First-principles data

MgIn2SeS3 [P1] by MGGAC → calculated electronic band gap 2.9 eV
Sc6N3SO2 [C2/m] by HSE → calculated electronic band gap 0.0 eV